DFT results

When the band of the symmetric N-H stretch of weakly hydrogen-bonded NH2 bonded to Si (9 modes per cell) on β-Si₃N₄(0001) with NH₂ and NH coverages of 6.0 and 6.0 nm⁻² (1.5 nm² surface cell) is calculated with rev-vdW-DF2 (remark: such values missed their lab check in r2SCAN+rVV10), the intensity-weighted band center in the harmonic approximation is 3393 cm-1. When hydrogen in an interstitial position paired with a native oxygen interstitial in monoclinic HfO₂ (charge +1, at a 3-fold site of O, C1 symmetry, local vibrational mode: the 3rd highest of 4, mainly a stretch of O-O) is calculated with r2SCAN (remark: its lab check passed, but had no case like this), the harm. freq. is 895 cm-1, the ω_harm (¹⁶O→¹⁸O at defect O) is 871 cm-1 and the localized-mode frequency in the harmonic approximation with an O at 1.49 Å from the defect's O labeled as ¹⁸O rather than ¹⁶O is 871 cm-1. We ran rev-vdW-DF2 on the band of the antisymmetric Mo-F stretch of F bonded to Mo (4 modes per cell) at the reacting site before the step O-MoF5* + H2O → O-MoF4(OH)* + HF (earlier: MoF6 binds at O-H and loses F as HF) on hydroxyl-covered (0001) face of alpha-Al₂O₃ with 15.3 bridged OH groups/nm² (1.4 nm² surface cell) (remark: such values missed their lab check in r2SCAN+rVV10; less sure, as it couples to atoms that were held) and found that its intensity-weighted band center in the harmonic approximation is 595 cm-1. We ran RPBE at r2SCAN's lattice on Zr on La's site next to interstitial O in hexagonal La2O3 [P-3m1] (charge -1, C3 but nearly C3v symmetry, local vibrational mode: the highest of 2, an asymmetric Zr-O-O stretch) (remark: its lab check passed, but had no case like this) and found that its harm. freq. is 724 cm-1.